Within r²SCAN+rVV10, hexagonal BaCuSb (barium copper antimonide) [P6_3/mmc, No. 194] is found to have a formation energy of -0.8 eV per atom.